Computed values

compound	case	method	remark	result
reaction Ir(MeCp)(cod)* + O* → Ir(cyclo[C(CH2)CHCHCHCH])(cod)* + OH* on Ir(111) precovered with 5.0 O per nm²	1.61 nm² cell, cod: 1,5-cyclooctadiene	rev-vdW-DF2	-	d(C–H) at the transition state for the bond being cleaved 1.45 Å; H-O bond length in the transition state (forming bond) 1.16 Å; TS imaginary mode frequency with a frozen slab (absolute value) 1023 1/cm; net Bader charge of the adsorbate at the transition state -0.14 e; ZPE correction to Ea,fwd -0.13 eV
CH3OH* dissociation to CH2OH* + H* on Cl/Mo(110) with 8.9 Cl atoms/nm²	slab cell with a surface area of 1.12 nm²	rev-vdW-DF2	the layer rearranges into a higher form than its reference, and a lower one may exist	d(C–H) at the transition state for the bond being cleaved 1.69 Å; TS imaginary mode frequency with a frozen slab (absolute value) 673 1/cm; net Bader charge of the adsorbate at the transition state -0.33 e; ZPE correction to Ea,fwd -0.13 eV
reaction Sc(Me-amd)Cp2* → Sc(CH3NC(CH3)NCH2)Cp2* + H* on Sc/Si-terminated ScSi(010) (axes c < a < b)	Me-amd: N,N'-dimethylacetamidinate	rev-vdW-DF2	further bonds break past the saddle	d(C–H) at the transition state for the bond being cleaved 1.71 Å; TS imaginary mode frequency with a frozen slab (absolute value) 973 1/cm; net Bader charge of the adsorbate at the transition state -1.53 e; ZPE correction to Ea,fwd -0.19 eV
reaction Rh(EtCp)* + O* → Rh(cyclo[C(CHCH3)CHCHCHCH])* + OH* on Rh(100)	-	rev-vdW-DF2	the barrier may be too low, as DFT didn't follow the whole path	d(C–H) at the transition state for the bond being cleaved 1.50 Å; H-O bond length in the transition state (forming bond) 1.13 Å; TS imaginary mode frequency with a frozen slab (absolute value) 796 1/cm; net Bader charge of the adsorbate at the transition state -0.40 e; ZPE correction to Ea,fwd -0.14 eV
(CH3)2NNH2(ads) → CH3N(CH2)NH2(ads) + H(ads) on Ru(0001) with 2.9 nm⁻² of preadsorbed trimethylenemethane	1.02 nm² cell, tmm: trimethylenemethane	rev-vdW-DF2	the barrier may be too high, as the path starts above the reactants' lowest state	d(C–H) at the transition state for the bond being cleaved 1.45 Å; TS imaginary mode frequency with a frozen slab (absolute value) 862 1/cm; net Bader charge of the adsorbate at the transition state -0.03 e; ZPE correction to Ea,fwd -0.14 eV